Computed values

According to LAK on r²SCAN geometries, an In atom (with a share of the trapped electrons; neighbours O at 2.16, 2.18 and 2.32 Å; H at 2.12 Å; nearest metal Zn at 2.63 Å; 1.94 Å from the defect) at an O vacancy holding one H (charge -1; as H on metal; the missing O was bonded to 2 In and 1 Zn; nearest metals In at 1.9 Å, Zn at 2.2 Å, In at 2.2 Å, Ga at 3.3 Å and Ga at 3.6 Å) in amorphous InGaZnO4 (remark: such values missed their lab check, which had only other elements; a learned potential made the glass; it may ionize in a larger cell; metals trap two of the electrons, and in HSE06 such forms are almost never as stable as charge +1; includes a lasting rearrangement of the glass) has a ¹¹⁵In C_Q of -380 MHz and an electric-field-gradient (EFG) asymmetry η of 0.66.